{"formula": "substrate-free ZrO2 film 5 cation layers thick, cut parallel to the (001) plane of the monoclinic P21/c crystal", "case": "pristine surface", "xc": "r2SCAN+rVV10", "remark": "not checked against measurements", "E_surf (mean of both faces) [J/m²]": 1.81, "excess energy over the monoclinic bulk crystal (space group P21/c) [meV per cation]": 608.3, "absolute electrostatic potential energy difference between the vacuum regions on either side of the slab [eV]": 0.02}
{"formula": "free-standing (111) slab of polar orthorhombic (Pca21) HfO2 with 4 cation layers", "case": "polar axis along c, 1×2 supercell, 1 O²⁻ transferred from the negative to the positive surface per 90 Å²", "xc": "r2SCAN+rVV10", "remark": "not checked against measurements", "E_surf (mean of both faces) [J/m²]": 1.68, "excess energy over the monoclinic bulk crystal (space group P21/c) [meV per cation]": 634.4, "parent bulk phase energy with the monoclinic (P21/c) bulk set to zero [meV per cation]": 44.8, "ΔE per added surface charge pair vs. the bare slab (ΔE < 0 is favorable) [eV]": -0.453, "vacuum level difference between the polar faces (positive minus negative) [eV]": 0.36, "change in ionization potential relative to the bare film (from the bulk VBM, averaged over both surfaces) [eV]": 0.06}
{"formula": "substrate-free Hf0.5Zr0.5O2 film 8 cation layers thick, cut parallel to the (-101) plane of the monoclinic P21/c crystal", "case": "alternating Hf/Zr layers, 1 substitution(s) of 2 F for one O per 35 Å² cell on each side", "xc": "r2SCAN+rVV10", "remark": "not checked against measurements", "E_surf (mean of both faces, relative to the crystal and free HF and H2O at 0 K) [J/m²]": 0.47, "ΔE vs. bulk m-phase (P21/c) and free HF and H2O at 0 K [meV per cation]": 128.7, "formation energy of the F-substituted slab from the clean slab and HF with loss of H2O, per O replaced by 2 F (negative if favourable) [eV]": -2.745, "absolute electrostatic potential energy difference between the vacuum regions on either side of the slab [eV]": 0.00, "change in ionization potential relative to the bare film (from the bulk VBM, averaged over both surfaces) [eV]": 1.96}